Simulation summary

According to DD-PBE0, interstitial O in amorphous InGaZnO4 of low density (4.75 g/cm³) (at a site where it rests at charge 0 as a peroxide ion, with O bonded to Ga at 1.90 Å, In at 2.28 Å, and O bonded to Zn at 2.15 Å, In at 2.25 Å, In at 2.26 Å) (remark: a learned potential made the glass; not checked against measurements, and a related check on crystals missed; a single hole may be bound too weakly; one site in one model) has a (0/−) defect level below the bottom of the conduction band of 1.29 eV and a (0/−) defect level above the top of the valence band of 2.85 eV.